[r2SCAN+rVV10] triclinic Co4Hf3Sc4Zr3 (space group P-1, triclinic) (remark: doubtful: it includes the strain energy of another functional's geometry): energy of mixing from Sc2Zr3Co2 and Sc2Hf3Co2 in the C2/m structure = 1.075 meV/atom